DFT results

HSE gives TiHf₄SSe₉ (P3m1) (remark: doubtful: it includes the strain energy of another functional's geometry) a ΔHf of -1.47 eV/atom.

MS-PBEl predicts that SnCd₃Pb₂Se₆ (P3m1) has a ΔHf of -0.43 eV/atom.

HSE predicts that MoP₂ (Pa-3) (remark: doubtful: it includes the strain energy of another functional's geometry) has a ΔHf of 0.12 eV/atom.

PET-OMat-S (machine-learned potential) gives In₃AlRh₂Ir₂Fe₄Hf₄ (Fmm2) a ΔHf of -0.48 eV/atom.

GGA-PBEsol gives Mg₂SnS₃ (P3m1) a ΔHf of -0.97 eV/atom.

optPBE-vdW predicts that TlNa₂PO₄ (I-42m) has a ΔHf of -2.11 eV/atom.

GGA-PBEsol predicts that Ni₂Co₂GeSi (P4mm) has a ΔHf of -0.31 eV/atom.

optPBE-vdW gives Re₂NbSe₂Te₄ (P3m1) a ΔHf of -0.14 eV/atom.

Experiment gives AlSb (cubic, F-43m) a formation enthalpy of -50.2 kJ/mol (298 K). SG4 predicts that AlSb (Cmcm) has a ΔHf of 0.01 eV/atom.

TM predicts that Pb₃Mg₃Se₅Te (P3m1) has a ΔHf of -0.69 eV/atom.

r²SCAN predicts that InNi₂Y (P6₃/mmc) has a ΔHf of -0.42 eV/atom.

r²SCAN gives NpB₂C (R-3m) (remark: doubtful: it includes the strain energy of another functional's geometry) a ΔHf of -0.51 eV/atom.

HSE predicts that ZnHgMg₃Te₅ (R3m) has a ΔHf of -0.78 eV/atom.

HSE gives AgScS₂ (P3m1) a ΔHf of -1.43 eV/atom.

HSE predicts that Al₅CuAgRh (P3m1) (remark: doubtful: it includes the strain energy of another functional's geometry) has a ΔHf of -0.38 eV/atom.

PET-OMAD-S (machine-learned potential) gives In₂B₂N₃As (P3m1) (remark: doubtful: it includes the strain energy of another functional's geometry) a ΔHf of -0.05 eV/atom.

r²SCAN predicts that Hf2TaSi2Ge (Cmmm) has a ΔHf of -0.36 eV/atom.

SevenNet-l3i5+D3(BJ) (machine-learned potential) predicts that ScMg₂SbN₄ (Pmn2₁) has a ΔHf of -0.86 eV/atom.

PET-OMat-S (machine-learned potential) gives Au2InBi2 (P21/m) a ΔHf of -0.06 eV/atom.

SCAN predicts that La3RuSn (Pm-3m) has a ΔHf of -0.57 eV/atom.

PET-OMAD-S (machine-learned potential) predicts that LiZnIn (C2/m) has a ΔHf of -0.18 eV/atom.

r2SCAN+rVV10 gives ZnCoBa₂N (P4/mmm) a ΔHf of -0.32 eV/atom.

r2SCAN+rVV10 gives Pt₄MoS₆Se₄ (P3m1) a ΔHf of -0.48 eV/atom.

HSE gives NaCl-type ZrS a ΔHf of -1.49 eV/atom.

PET-OMat-S (machine-learned potential) predicts that Sn4Ge5Si5 (R3m) has a ΔHf of 0.11 eV/atom.

HSE predicts that Pd₅YMgAsP (P4mm) (remark: doubtful: it includes the strain energy of another functional's geometry) has a ΔHf of -0.99 eV/atom.

GGA-PBEsol gives Cr2CdC (R3m) a ΔHf of 0.00 eV/atom.

HSE gives PtRu₂W (Amm2) (remark: doubtful: it includes the strain energy of another functional's geometry) a ΔHf of -0.11 eV/atom.

HSE predicts that BiSr₂SbO₆ (R-3) has a ΔHf of -2.08 eV/atom.

GGA-PBEsol gives Cs₂SH₂Br₄ (I4/mmm) a ΔHf of -0.66 eV/atom.

LDA predicts that SnReSe4 (C2/m) (remark: doubtful: it includes the strain energy of another functional's geometry) has a ΔHf of -0.14 eV/atom.

r²SCAN gives PbHg3S4 (P-43m) a ΔHf of -0.26 eV/atom.